Formula & Case & Method & Remark & Result \\
\hline
corundum-type Ga$_{2}$O$_{3}$ & magnesium dopant on a gallium site, -1 charge state, 1 × 10²⁰ defects per cm³, at 300 K within the relaxation time approximation, excluding scattering by free carriers & HSE06 (partly with r2SCAN force constants) + T-matrix and Boltzmann transport & the same calculation in r2SCAN missed its lab check on dopants that give free carriers; the defect's scattering is probably a little low & upper cutoff frequency for 50% of the cumulative phonon thermal conductivity 2.6 THz; cutoff phonon mean free path for 50% accumulation of κ$_{lat}$ 61 nm \\
baddeleyite (ZrO$_{2}$) & rhenium dopant on a zirconium site, Δμ$_{i}$ = 0 for all elements, relative to the elemental phases & HSE06 hybrid DFT & a hybrid suits this metal reservoir poorly; not checked against measurements & defect formation energy at mid-gap 7.29 eV; equilibrium charge state for a mid-gap Fermi level 1 e; formation energy E$_{f}$ of the defect with charge +3 for a Fermi level at the top of the valence band 1.16 eV; formation energy E$_{f}$ of the defect with charge +2 for a Fermi level at the top of the valence band 2.64 eV; formation energy E$_{f}$ of the defect with charge +1 for a Fermi level at the top of the valence band 4.66 eV; formation energy E$_{f}$ of the defect with charge 0 for a Fermi level at the top of the valence band 7.63 eV \\
clean C54-TiSi$_{2}$(001) & reaction HfCl4 → HfCl3* + Cl*, 1.57 nm² supercell, gas pressure 10 Pa & transition-state theory on r2SCAN+rVV10 & this method missed its lab check on sticking probabilities; an unconfirmed saddle; other bonds change too; the product can fall back, so it assumes a further step that takes 1 s; the product is barely a minimum; the saddle may be that of another motion; the slab has a lower form; with estimated vibrations & base-10 logarithm of the per-site net rate in s⁻¹ at 150 °C, assuming no competing reactions -0.9; base-10 logarithm of the per-site net rate in s⁻¹ at 250 °C, assuming no competing reactions -0.6; base-10 logarithm of the per-site net rate in s⁻¹ at 350 °C, assuming no competing reactions -0.5; base-10 logarithm of the per-site net rate in s⁻¹ at 450 °C, assuming no competing reactions -0.4 \\
a free-standing (111) film of 5 cation layers cut from monoclinic (P21/c) HfO2 & with 5 H2O taken up on each face per 49 Å² cell & r2SCAN+rVV10 & not checked against measurements & effective coordination number in cation layer 1 from the surface, averaged over both faces 6.8; effective coordination number in cation layer 2 from the surface, averaged over both faces 6.7; effective coordination number in cation layer 3 from the surface, averaged over both faces 6.8 \\
TiN(111), with a full layer of F in the places of the next N & H2 adsorbed, 0.93 nm² cell & transition-state theory on r2SCAN+rVV10 & not checked against measurements & log10 of the frequency factor for molecular desorption in s⁻¹ at 250 °C 11.3; log10[k$_{des}$,mol (s⁻¹)] at 150 °C 11.9; log10[k$_{des}$,mol (s⁻¹)] at 250 °C 11.8; log10[k$_{des}$,mol (s⁻¹)] at 350 °C 11.7; log10[k$_{des}$,mol (s⁻¹)] at 450 °C 11.6 \\
Al on Hf's site in a stack of monoclinic HfO$_{2}$(010) between TiN(001) electrodes & in m-HfO$_{2}$, 5.7 Å from the outermost atomic plane of the electrode at interface 1, coordinated by 6 O, 9.4×10¹³ cm⁻² & r2SCAN meta-GGA & one site in one model; includes another atom's leaving its site; the charge is unsure & charge state at the electrode Fermi level -1 e \\
In-Ga-Zn oxide (amorphous, 4:2:3 metal atomic ratio) & In atom (bonded to 6 O at 2.07 to 2.35 Å), pristine structure from quench run 1 & HSE06 on r2SCAN geometries & such values missed their lab check, which had only other elements; a learned potential made the glass & QCC C_Q for In-115 -307 MHz \\
O vacancy with added S near the amorphous SiO$_{2}$/amorphous InGaZnO$_{4}$ interface (model 2) & z = 0.4 Å into amorphous SiO$_{2}$, with z = 0 at interface 1 & HSE06 hybrid DFT & one site in one model; includes a wider rearrangement of the stack; not checked against measurements & passivation reaction energy (negative if exothermic) exchanging atoms with orthorhombic S8 (Fermi level at mid-gap of amorphous InGaZnO4) -0.89 eV; passivation reaction energy ΔE (reactant H$_{2}$S, product H$_{2}$, negative if exothermic), E$_{F}$ at amorphous InGaZnO$_{4}$ midgap -0.47 eV \\